{"compound": "Hf3TiS3Se5", "space_group": "Pm", "system": "2D sheet, 1 monolayer", "method": "r2SCAN+D3(BJ)", "E_f [eV/atom]": -1.52}
{"compound": "Ti3TaCo8", "space_group": "P-4m2", "method": "PET-OMat-S (machine-learned potential)", "E_f [eV/atom]": -0.29}
{"compound": "Sr2Ta2O7", "space_group": "Cmcm", "method": "r2SCAN meta-GGA", "E_f [eV/atom]": -3.36}
{"compound": "IrBiP", "space_group": "P21/c", "method": "GGA-PBEsol", "E_f [eV/atom]": -0.41}